Pt9AgCu2 [P4/mmm], neutral Ag-on-Cu antisite, 48-atom cell, from the pure elements | r²SCAN | energy of formation 0.65 eV
lanthanum rhodium germanide (LaRhGe) [I4_1md], (110) face, 6.1 Å film | GGA-PBEsol | computed energy band gap 0.00 eV